LaPdGa₆ (P4/mmm); r²SCAN; root-mean-square Fermi velocity 7.56 10⁵ m/s; plasma frequency along a 5.25 eV; plasma frequency along b 5.25 eV; plasma frequency along c 3.45 eV
Heusler ScCu2Ga (Fm-3m); anisotropic Eliashberg theory in r²SCAN; superconducting temperature by anisotropic Eliashberg theory in r2SCAN 0.0 K
(011)-oriented Sr₂Cu₂In surface (Immm); GGA-PBEsol; surface energy 0.7 J/m2
kesterite Ag₂ZnGeS₄ (I4̄); r²SCAN+rVV10; density 4.73 g/cm³; energy above competing phases -10 meV/atom; cohesive energy 3.52 eV/atom; vs observed: Ag2ZnGeS4 (tetragonal): density 4.6799 g/cm³ (calculated from X-ray cell)
ZrW2 (Fd-3m); r²SCAN, with independent particles; film's extinction coefficient k at 193 nm 2.97; film's refractive index n at 193 nm 1.77; thickness for an optical density of 3 at 193 nm 36 nm
ferroelectric orthorhombic HfO₂; r²SCAN; density 10.47 g/cm³; energy above competing phases 20 meV/atom; cohesive energy 7.80 eV/atom; vs observed: HfO2 (phase not stated): cohesive energy 7.98 eV per atom (atomization enthalpy at 298 K, from measured heats, thermochemical cycle); HfO2 (tetragonal, P42/nmc): density 10.01 g/cm³ (theoretical density)
(230)-oriented Li₂CdSnSe₄ surface (Pmn2₁); r²SCAN+rVV10; surface energy 0.4 J/m2
La₃GaTe₂ (C2/m), temperature: 300; Boltzmann equation in r²SCAN (remark: without scattering by electrons; metallic, and in good metals electrons carry most of the heat; the lattice part leaves out scattering by electrons, so may be too high); mean lattice thermal conductivity in r2SCAN at 300 K 9.65 W/(m K); lattice thermal conductivity in its worst direction at 300 K by the Boltzmann equation in r2SCAN 8.97 W/(m K); ratio of the best direction's lattice thermal conductivity to the worst's at 300 K by the Boltzmann equation in r2SCAN 1.16
La4Ge2Cl3 (P-3m1); rev-vdW-DF2; density 5.09 g/cm³; energy above competing phases 12 meV/atom; states at Fermi level 0.27 per eV per atom
Mg₃ZnGa₃ (C2/m); r²SCAN; formation energy -0.1 eV/atom
ZnInAsTe (R3m); rev-vdW-DF2; density 5.47 g/cm³; energy above competing phases 9 meV/atom
Ce₃Pt₃Sb₄ (I4̄3d); Boltzmann equation in r²SCAN; share of the lattice thermal conductivity that is tunnelling between modes at 300 K by the Boltzmann equation in r2SCAN 6.72 %; ratio of the best direction's lattice thermal conductivity to the worst's at 300 K by the Boltzmann equation in r2SCAN 1.00; lattice thermal conductivity in its worst direction at 300 K by the Boltzmann equation in r2SCAN 2.23 W/(m K); mean width of the phonons, as a share of their frequency, at 300 K by the Boltzmann equation in r2SCAN 1.22 %; mean lattice thermal conductivity in r2SCAN at 300 K 2.23 W/(m K)
LaPaTe4 (R-3m); r²SCANh; calculated least direct gap 1.60 eV; calculated band gap with spin-orbit coupling 1.39 eV; density 6.97 g/cm³; energy above competing phases 113 meV/atom
V2Ru2Ge (I4/mmm); r²SCAN; calculated band gap 0.0 eV
YSc₄Zr (Amm2); r²SCAN; highest vibration at Γ, without the longitudinal shift 216 cm⁻¹; lowest optical vibration 77 cm⁻¹; root-mean-square frequency of the vibrations 139 cm⁻¹
sinhalite (MgAlBO₄); an optimally tuned hybrid (PBE-based); calculated excess of the least direct gap over the band gap, by the optimally tuned hybrid 0.07 eV; tuned share of exact exchange at short range 35.7 %; spread of the Wannier function that it's tuned on 0.82 Å²